| Formula | Symmetry | Method | Computed absorption onset relative to the band gap [eV] | E_onset (direct absorption, α = 10/μm) [eV] | α_dir(589 nm) [per μm] | Ideal PCE at 0.5 μm absorber thickness (direct transitions only) [%] |
|---|---|---|---|---|---|---|
| Y3BeCrS7 | P63 | r2SCAN shifted to the HSE06 gap | 0.05 | 3.16 | 0.00 | 18.4 |
| Ba4MnPu3O12 | Fmm2 | r2SCAN shifted to the HSE06 gap | 0.17 | 3.00 | 0.00 | 9.4 |
| Ag2Cd3P10 | R3m | r2SCAN shifted to the HSE06 gap | 0.18 | 2.21 | 6.6 | 24.7 |
| LiCaGdSe3 | C2/m | r2SCAN shifted to the HSE06 gap | 0.52 | 3.08 | 0.00 | 9.7 |
| BaSrTe2 | R-3m | r2SCAN+rVV10 shifted to the HSE06 gap | 0.61 | 3.07 | 0.00 | 4.1 |
| stannite-type CuZn2InSe4 | - | r2SCAN shifted to the HSE06 gap | 0.03 | 2.73 | 5.7 | 31.1 |
| Tl2PdBr3F | Amm2 | r2SCAN+rVV10 shifted to the HSE06 gap | 0.93 | 3.64 | 0.00 | 7.2 |
| LiTl2TiBr6 | C2/m | r2SCAN+U+rVV10 shifted to the HSE06 gap | 1.03 | 3.69 | 0.00 | 2.5 |
| LaZnInSe3 | Pnma | r2SCAN+rVV10 shifted to the HSE06 gap | 0.15 | 2.74 | 3.9 | 25.1 |
| PbS | I4/mmm | r2SCAN+rVV10 shifted to the HSE06 gap | 0.87 | 2.47 | 3.6 | 10.6 |
| Ba3GaAs3 | Cmce | r2SCAN+rVV10 shifted to the HSE06 gap | 0.15 | 1.94 | 15 | 27.9 |
| K3Li2AuF9 | C2/m | r2SCAN shifted to the HSE06 gap | 0.08 | 2.56 | 2.2 | 14.4 |
| AuAlS2 | Cc | r2SCAN shifted to the HSE06 gap | 0.90 | 3.46 | 0.00 | 2.9 |
| TlCdVBr6 | C2 | r2SCAN+U+rVV10 shifted to the HSE06 gap | 0.12 | 3.54 | 0.00 | 16.0 |
| C4H6NO5Rh | P21/c | r2SCAN+rVV10 shifted to the HSE06 gap | 0.03 | 2.86 | 0.00 | 10.7 |
| Cs2LiInBi2 | Ibam | r2SCAN+rVV10 shifted to the HSE06 gap | 0.35 | 1.67 | 22 | 19.9 |
| SrLaVO4 | Cc | r2SCAN+U shifted to the HSE06 gap | 0.09 | 2.76 | 0.00 | 7.0 |
| LaMn2SiN | Cmcm | r2SCAN shifted to the HSE06 gap | 0.04 | 0.83 | 54 | 0.4 |
| Ba2CuIrO6 | I4/mmm | r2SCAN shifted to the HSE06 gap | 0.13 | 2.27 | 7.7 | 22.8 |
| AmCl5 | P-1 | r2SCAN+rVV10 shifted to the HSE06 gap | 0.34 | 2.92 | 0.00 | 5.8 |
| UON | Pnma | r2SCAN shifted to the HSE06 gap | 0.22 | 2.50 | 0.00 | 13.6 |
| Cu2MgIn2S5 | Cm | r2SCAN shifted to the HSE06 gap | 0.14 | 2.55 | 5.8 | 29.0 |
| Re2O4Cl5 | P-1 | r2SCAN+rVV10 shifted to the HSE06 gap | 0.01 | 3.56 | 0.00 | 7.7 |
| ZnAlAsS | R3m | r2SCAN shifted to the HSE06 gap | 0.58 | 4.01 | 0.00 | 8.4 |